At the r2SCAN meta-GGA level, MgMnPd in P4/nmm, #129 shows an enthalpy of formation of -0.45 eV/atom.